Simulation summary

According to PBE0@PBE, rhombohedral KNbO3 in R3m, No. 160 has a calculated band-gap energy of 4.96 eV.
At the PBE level, monoclinic Ga5PN2As2 in Cm, No. 8 shows a calculated band-gap energy of 0.00 eV.